Re3Ge7 (Cmcm), r2SCAN structure, axes a < b < c by GGA-PBEsol => ballistic conductance per area (across the (001) plane) 0.0887 ×10¹⁵ S/m², ballistic conductance per area (across the (100) plane) 0.162 ×10¹⁵ S/m², ballistic conductance per area (across the (010) plane) 0.0929 ×10¹⁵ S/m², ballistic conductance per area (across the (110) plane) 0.153 ×10¹⁵ S/m², ballistic conductance per area (across the (101) plane) 0.161 ×10¹⁵ S/m², ballistic conductance per area (across the (011) plane) 0.0919 ×10¹⁵ S/m²
Ta4N5 (I4/m), after r2SCAN structural relaxation by GGA-PBEsol => ballistic conductance per area (across the (001) plane) 0.760 ×10¹⁵ S/m², ballistic conductance per area (across the (100) plane) 0.265 ×10¹⁵ S/m², ballistic conductance per area (across the (110) plane) 0.276 ×10¹⁵ S/m², ballistic conductance per area (across the (101) plane) 0.694 ×10¹⁵ S/m², ballistic conductance per area (across the (111) plane) 0.644 ×10¹⁵ S/m²
NiGa5 (I4/mcm), after r2SCAN structural relaxation by GGA-PBEsol => ballistic conductance per area (across the (001) plane) 0.579 ×10¹⁵ S/m², ballistic conductance per area (across the (100) plane) 0.335 ×10¹⁵ S/m², ballistic conductance per area (across the (110) plane) 0.312 ×10¹⁵ S/m², ballistic conductance per area (across the (101) plane) 0.443 ×10¹⁵ S/m², ballistic conductance per area (across the (111) plane) 0.406 ×10¹⁵ S/m²
half-Heusler MgCuSn by r²SCAN with spin–orbit coupling (remark: not checked against measurements) => ballistic conductance per area (across the (001) plane) 0.686 ×10¹⁵ S/m², ballistic conductance per area (across the (110) plane) 0.676 ×10¹⁵ S/m², ballistic conductance per area (across the (111) plane) 0.704 ×10¹⁵ S/m², ballistic conductance per area (mean over all planes) 0.689 ×10¹⁵ S/m²
LuNi2Ge2 (I4/mmm), r2SCAN structure by r²SCAN => ballistic conductance per area (across the (001) plane) 0.774 ×10¹⁵ S/m², ballistic conductance per area (across the (100) plane) 0.643 ×10¹⁵ S/m², ballistic conductance per area (across the (110) plane) 0.622 ×10¹⁵ S/m², ballistic conductance per area (across the (101) plane) 0.685 ×10¹⁵ S/m², ballistic conductance per area (across the (111) plane) 0.646 ×10¹⁵ S/m²
hexagonal rhenium diboride (P63/mmc) by LAK (remark: not checked against measurements) => ballistic conductance per area (across the (0001) plane) 0.900 ×10¹⁵ S/m², ballistic conductance per area (across the (10-10) plane) 0.460 ×10¹⁵ S/m², ballistic conductance per area (across the (11-20) plane) 0.452 ×10¹⁵ S/m², ballistic conductance per area (across the (10-11) plane) 0.577 ×10¹⁵ S/m², ballistic conductance per area (mean over all planes) 0.679 ×10¹⁵ S/m²
LaSn2 (Cmmm), at the r2SCAN equilibrium geometry, lattice constants ordered a < c < b by r²SCAN with spin–orbit coupling => ballistic conductance per area (across the (001) plane) 0.366 ×10¹⁵ S/m², ballistic conductance per area (across the (100) plane) 0.437 ×10¹⁵ S/m², ballistic conductance per area (across the (010) plane) 0.267 ×10¹⁵ S/m², ballistic conductance per area (across the (110) plane) 0.428 ×10¹⁵ S/m², ballistic conductance per area (across the (101) plane) 0.395 ×10¹⁵ S/m², ballistic conductance per area (across the (011) plane) 0.363 ×10¹⁵ S/m²
Sc9Ni5Ge8 (Immm), r2SCAN structure, axes a < b < c by HSE => ballistic conductance per area (across the (001) plane) 0.151 ×10¹⁵ S/m², ballistic conductance per area (across the (100) plane) 0.417 ×10¹⁵ S/m², ballistic conductance per area (across the (010) plane) 0.229 ×10¹⁵ S/m², ballistic conductance per area (across the (110) plane) 0.394 ×10¹⁵ S/m², ballistic conductance per area (across the (101) plane) 0.413 ×10¹⁵ S/m², ballistic conductance per area (across the (011) plane) 0.224 ×10¹⁵ S/m²